1. amorphous InGaZnO4 (a-InGaZnO4), Zn atom (neighbours O at 1.92, 2.08 and 2.13 Å; H at 1.63 Å; nearest metal Ga at 3.14 Å; 1.63 Å from the defect) at interstitial H (charge -1; as H on metal; nearest metals Zn at 1.6 Å, Ga at 1.9 Å, Zn at 2.7 Å, Zn at 3.0 Å and Zn at 3.6 Å): r2SCAN (remark: not checked against measurements; a learned potential made the glass; usually not the lowest form at this charge; without the cell's charged background, about 0.2 eV higher per unit of positive charge; with the core hole its sign may differ) initial-state zinc 1s core-electron binding energy minus its mean value in the film without defects 0.30 eV, defect-induced initial-state shift in the Zn 1s binding energy of the same atom 0.29 eV